Calculated properties

tetragonal TiNiGe2(101) in P4/nmm, #129, 10.1-Å-thick slab
functional: HISS
electronic density of states near the Fermi level (within about 0.2 eV): 0.431 states/eV per atom